Computed values

Within PET-OMat-S (machine-learned potential), ordered HgSi0.5Ge0.5P2 (space group I-4) is found to have a volume of 22 Å3/atom.

Li2TlGaTe4 (space group I-4) (+1% uniaxial strain along [001]) was studied in HSE06 hybrid DFT, where its theoretical band gap equals 1.7 eV.

RuRh3 (space group P63/mmc) was studied in r2SCAN meta-GGA, where its e-ph resistivity at 300 K (I ∥ ab) equals 15.93 μΩ-cm, its ρ_c (phonon-limited, 300 K) equals 10.67 μΩ-cm, its EPC constant λ equals 0.558 and its mean free path of electrons at 300 K equals 3.937 nm.

Mg3ZnTi2O8 (space group R-3m) was studied in SevenNet-l3i5 (machine-learned potential), where its elastic stiffness constant C44 equals 57.16 GPa, its Poisson's ratio (Hill) equals 0.314, its longitudinal wave velocity of the polycrystalline aggregate equals 7.695 km s⁻¹, its aggregate shear-wave velocity V_S equals 4.004 km s⁻¹ and its Debye characteristic temperature from elastic data equals 601.5 K.

Fe2NiPd (space group Cmmm) was studied in PET-OMat-S (machine-learned potential), where its enthalpy of formation equals 0.0 eV/atom.

Within r2SCAN meta-GGA, Mg2HfZr3In6 (space group I4mm) (at 4.5 GPa) is found to have a density of states N(E) averaged over approximately E_F ± 0.4 eV of 0.469 states/eV per atom.

Cs2RbBr3 (space group P-3m1) was studied in mBEEF, where its enthalpy of formation equals -2.1 eV/atom.

Within GW (G0W0@r²SCAN), ordered AgGaTe0.5Se1.5 (space group C2) (on the lattice of Ag2Al2TeSe3) is found to have a theoretical minimum direct band gap of 1.387 eV.